At the GGA-PBEsol level, Pb3WO6 (C2/m) shows a bulk modulus B0 of 86 GPa.
At the GGA-PBEsol level, Sc2ZnGeO6 (R-3) shows a bulk modulus B0 of 153 GPa.
According to SOGGA11, SrTa2Si2C (P4/mmm) has a bulk modulus B0 of 120 GPa.
At the PET-OMAD-S (machine-learned potential) level, V5Pd (Cmmm) shows a bulk modulus B0 of 189 GPa.
According to rVV10, ZrSnPtSe6 (Cm) has a bulk modulus B0 of 37 GPa.
At the PET-OMat-S (machine-learned potential) level, Ti4GeSiC2 (P-6m2) shows a bulk modulus B0 of 161 GPa.
At the r2SCAN meta-GGA level, SrRuIrO6 (P312) (remark: doubtful) shows a bulk modulus B0 of 103 GPa.
At the GGA-PBEsol level, Zr4Co4ZnAg (C2/m) shows a bulk modulus B0 of 158 GPa.
At the GGA-PBEsol level, Zr5MoSi4 (P4/m) shows a bulk modulus B0 of 157 GPa.
According to PET-OMat-S (machine-learned potential), Al3GaSb3P (R3m) has a bulk modulus B0 of 54 GPa.
According to PET-OMat-S (machine-learned potential), Y4TiAl5 (P4/mmm) has a bulk modulus B0 of 69 GPa.
At the GGA-PBEsol level, Sc5InAlN7 (R3m) shows a bulk modulus B0 of 213 GPa.
At the SevenNet-0 (machine-learned potential) level, RbHgGaF6 (P312) shows a bulk modulus B0 of 25 GPa.
At the GGA-PBEsol level, LiNaAlGaS4 (I-4) shows a bulk modulus B0 of 41 GPa.
According to rVV10, HfPt3S8 (P-3m1) has a bulk modulus B0 of 50 GPa.
At the HSE06 hybrid DFT level, AlGa2B6 (R-3m) shows a bulk modulus B0 of 175 GPa.
According to GFN1-xTB (tight binding), GaAl5NAs5 (P3m1) (remark: doubtful: the cell is unstable against strain in DFT) has a bulk modulus B0 of 69 GPa.
At the PET-MAD-S 1.6 (machine-learned potential) level, Mg4PtCu (I422) shows a bulk modulus B0 of 64 GPa.
At the PET-OMat-S (machine-learned potential) level, CaZrB4 (P6/mmm) shows a bulk modulus B0 of 166 GPa.
According to r2SCAN meta-GGA, ScBiSe3 (P2_1/m) has a bulk modulus B0 of 30 GPa.
According to PET-OMAD-S (machine-learned potential), Nb2VB4 (Immm) has a bulk modulus B0 of 246 GPa.
According to PET-OMat-S (machine-learned potential), Pd2Ga3 (P-3m1) has a bulk modulus B0 of 98 GPa.
According to PBEsol+U, Li4TiSnN4 (C2/m) has a bulk modulus B0 of 126 GPa.
According to GGA-PBEsol, Hf3TiCN3 (Pmmm) has a bulk modulus B0 of 272 GPa.
At the GGA-PBEsol level, MgY2GeO6 (R-3) shows a bulk modulus B0 of 140 GPa.
According to SevenNet-l3i5 (machine-learned potential), YTlGeCl6 (P312) has a bulk modulus B0 of 16 GPa.
According to GGA-PBEsol, SrCu2Sn (R-3m) has a bulk modulus B0 of 55 GPa.
According to GGA-PBEsol, Y2VFeO2Se4 (C2/m) has a bulk modulus B0 of 104 GPa.
According to r2SCAN meta-GGA, AgAlSiTe4 (I-4) has a bulk modulus B0 of 32 GPa.
According to GGA-PBEsol, MgTiZnPt (F-43m) has a bulk modulus B0 of 134 GPa.
According to r2SCAN meta-GGA, KClF2 (C2/m) has a bulk modulus B0 of 15 GPa.
At the GGA-PBEsol level, KLaS2 (P63/mmc) shows a bulk modulus B0 of 40 GPa.